Computed values

(10-11)-oriented Ni6YGe6 surface (space group P6/mmm, No. 191), 7.7 Å thick film / r2SCAN meta-GGA / surface energy: 1.24 J/m²
Ca2PF (space group Pmmn), (010) surface, 6.4 Å film / r2SCAN meta-GGA / surface energy: 0.93 J/m²
(110)-oriented FeFr3F6 surface (space group Fm-3m, No. 225), 6.8 Å thick film / r2SCAN meta-GGA / surface energy: 0.19 J/m²
(11-20)-oriented Nb3ZrC3 surface (space group R3m, No. 160), 6.3 Å thick film / r2SCAN+SOC (remark: doubtful: it includes the strain energy of another functional's geometry) / surface energy: 2.96 J/m²
(10-11)-oriented Ni6MgGe6 surface (space group P6/mmm, No. 191), 3.8 Å thick film / PET-OMat-S (machine-learned potential) / surface energy: 0.97 J/m²
(101)-oriented Ir5TiSc4 surface (space group P4/mmm, No. 123), 12.2 Å thick film / HSE06 hybrid DFT (remark: doubtful: it includes the strain energy of another functional's geometry) / surface energy: 2.53 J/m²
Sc4Pd2AuGa (space group R-3m), (10-10) surface, 6.7 Å film / r2SCAN+SOC (remark: doubtful: it includes the strain energy of another functional's geometry) / surface energy: 1.43 J/m²
(11-20)-oriented ordered Mg0.2Cd0.4Zn0.4Se surface (space group R3m, No. 160), 8.3 Å thick film / DFT (PBEsol) / surface energy: 0.35 J/m²